When Ni7Sn [#225] is calculated with PET-OMat-S (machine-learned potential), the formation energy is -0.03 eV per atom.